Simulation summary

monoclinic CuAuS$_{4}$ (P2/c, monoclinic) / r2SCAN / average Bader charge of Cu 0.59 e / average Bader charge of Au 0.39 e / average Bader charge of S -0.24 e
KAgCu2Cl4 (I222) / r2SCAN+rVV10 / average Bader charge of K 0.86 e / average Bader charge of Ag 0.58 e / average Bader charge of Cu 0.56 e / average Bader charge of Cl -0.64 e
CsHg2Br4 (P1) / r2SCAN+rVV10 / average Bader charge of Cs 0.87 e / average Bader charge of Hg 0.55 e / average Bader charge of Br -0.49 e
monoclinic GaAl(PO$_{4}$)$_{2}$ (C2, monoclinic) / r2SCAN / average Bader charge of Ga 2.07 e / average Bader charge of Al 2.60 e / average Bader charge of P 3.93 e / average Bader charge of O -1.57 e
tetragonal Cs$_{2}$YbMgAs$_{2}$ (P$\bar{4}$m2, tetragonal) / r2SCAN+rVV10 / average Bader charge of Cs 0.66 e / average Bader charge of Yb 1.32 e / average Bader charge of Mg 1.52 e / average Bader charge of As -2.08 e
monoclinic Ba$_{3}$Au$_{2}$Si$_{4}$ (C2/m, monoclinic) / r2SCAN / average Bader charge of Ba 1.28 e / average Bader charge of Au -1.18 e / average Bader charge of Si -0.37 e
Rb4PoO5 (P-1) / r2SCAN / average Bader charge of Rb 0.84 e / average Bader charge of Po 2.85 e / average Bader charge of O -1.24 e
monoclinic Y$_{6}$RuSe$_{5}$ (C2/m, monoclinic) / r2SCAN / average Bader charge of Y 1.71 e / average Bader charge of Ru -2.75 e / average Bader charge of Se -1.50 e
orthorhombic MgNiRuGa (Pmmm, orthorhombic) / r2SCAN / average Bader charge of Mg 1.59 e / average Bader charge of Ni -0.63 e / average Bader charge of Ru -1.10 e / average Bader charge of Ga 0.15 e
tetragonal La$_{2}$Co$_{3}$PdAs$_{4}$ (P$\bar{4}$m2, tetragonal) / r2SCAN / average Bader charge of La 1.56 e / average Bader charge of Co -0.01 e / average Bader charge of Pd -0.46 e / average Bader charge of As -0.66 e
rhombohedral Rb$_{4}$KCe$_{3}$Se$_{8}$ (R$\bar{3}$m, rhombohedral) / r2SCAN+rVV10 / average Bader charge of Rb 0.79 e / average Bader charge of K 0.77 e / average Bader charge of Ce 1.87 e / average Bader charge of Se -1.19 e
Sr2MgRh4Sn3 (P-4m2) / r2SCAN / average Bader charge of Sr 1.40 e / average Bader charge of Mg 1.50 e / average Bader charge of Rh -1.16 e / average Bader charge of Sn 0.12 e
rhombohedral MgCdTe$_{2}$ (R3m, rhombohedral) / r2SCAN+rVV10 / average Bader charge of Mg 1.60 e / average Bader charge of Cd 0.61 e / average Bader charge of Te -1.11 e
LuMo6Se8 (R-3) / r2SCAN / average Bader charge of Lu 1.96 e / average Bader charge of Mo 0.81 e / average Bader charge of Se -0.86 e
monoclinic Pd$_{2}$Pt$_{3}$Al$_{2}$ (C2/m, monoclinic) / r2SCAN / average Bader charge of Pd -0.67 e / average Bader charge of Pt -0.95 e / average Bader charge of Al 2.09 e
tetragonal CuAlOTe (P4/nmm, tetragonal) / r2SCAN / average Bader charge of Cu 0.16 e / average Bader charge of Al 2.06 e / average Bader charge of O -1.78 e / average Bader charge of Te -0.44 e